Calculated properties

formula & space group & case & theory & remark & substitution energy [eV] \\
\hline
tetragonal Co1 P1 Ta4 & I422, #97 & substitutional Te on the P site, 1 of 4 replaced & DFT (r2SCAN) & - & 3.6 \\
monoclinic In1 Nb1 O4 & P2/c, #13 & substitutional Ag on the Nb site, 1 of 4 replaced & DFT (PBEsol) & - & 11.7 \\
Ca2SnO4 & Imma & In substituting for Sn, 1 in 4 & DFT (LDA) & doubtful: it includes the strain energy of another functional's geometry & 2.6 \\
In5AlSb6 & P-4m2 & As substituting for Sb (site 2 of 3), 1 in 24 & hybrid DFT (HSE06) & - & -0.2 \\